{"formula": "freestanding HfO2 membrane with (100) faces and 3 cation layers, derived from the tetragonal P42/nmc polymorph", "case": "Miller indices referred to a 3.6 × 3.6 × 5.2 Å cell, clean surface", "xc": "r²SCAN+rVV10", "remark": "not checked against measurements; the film left that phase as it relaxed, and what it became depends on the search", "mean cation Bader charge QB in cation layer 1 from the higher-vacuum-level side [e]": 2.58, "mean cation Bader charge QB in cation layer 2 from the higher-vacuum-level side [e]": 2.60, "mean cation Bader charge QB in cation layer 3 from the higher-vacuum-level side [e]": 2.57}